{"compound": "Cr4N", "space_group": "Cmmm", "system": "at p = 5 GPa", "method": "MACE-MPA-0 (machine-learned potential)", "volume per atom [A^3/atom]": 10.2}
{"compound": "CuTa", "space_group": "Cmcm", "method": "MACE-MPA-0 (machine-learned potential)", "volume per atom [A^3/atom]": 15.1}
{"compound": "Hf4C3O", "space_group": "Cmmm", "method": "DFT-PBEsol", "wavenumber of the lowest-lying optical phonon at the Brillouin zone centre (negative if imaginary) [cm⁻¹]": 125.8, "electron-phonon interaction constant lambda": 0.362, "electronic MFP λe (T = 300 K) [nm]": 10.79}
{"compound": "AlCLa2Sr", "space_group": "P4/mmm", "system": "same cell size and shape as SrLa2AlO", "method": "DFT-HSE06", "DOS within ~0.2 eV of EF [states/eV per atom]": 0.849}
{"compound": "anatase O2Ti", "system": "+3% shear deformation between [100] and [001]", "method": "GFN1-xTB (tight binding)", "energy relative to the unstrained structure [meV atom⁻¹]": 1.161, "shear stress τ [GPa]": 1.298}
{"compound": "AsInO4", "space_group": "I-4", "method": "SevenNet-0 (machine-learned potential)", "wavenumber of the lowest-lying optical phonon at the Brillouin zone centre (negative if imaginary) [cm⁻¹]": 104.1}
{"compound": "AlInSc4", "space_group": "P-6m2", "method": "rev-vdW-DF2", "DOS within ~0.2 eV of EF [states/eV per atom]": 1.405}
{"compound": "BaMg2Zn2", "space_group": "Cmmm", "method": "DFT-HSE06", "wavenumber of the lowest-lying optical phonon at the Brillouin zone centre (negative if imaginary) [cm⁻¹]": 54.59}